- Zn3In2Te6 (P3m1), Cd substituting for In (4-fold site), 1 in 6: DFT (PBEsol) (remark: doubtful: it includes the strain energy of another functional's geometry) substitution energy 0.0 eV